First-principles data

DFT-r2SCAN run on HfNbCS2 [P3m1] finished: root-mean-square Fermi velocity = 6.04 10⁵ m/s, mean plasma frequency within the layers in r2SCAN = 4.66 eV
DFT-r2SCAN run on YAuAl [Pnma, #62] finished: root-mean-square Fermi velocity = 4.42 10⁵ m/s
DFT-r2SCAN run on BaPtP [P63/mmc, #194] finished: root-mean-square Fermi velocity = 5.36 10⁵ m/s, ratio of the middle to the lowest plasma frequency = 4.5
DFT-r2SCAN run on Zr2Cu [I4/mmm] finished: root-mean-square Fermi velocity = 4.55 10⁵ m/s
DFT-r2SCAN run on Y4Pt3Si [Pmc21, #26] finished: root-mean-square Fermi velocity = 2.40 10⁵ m/s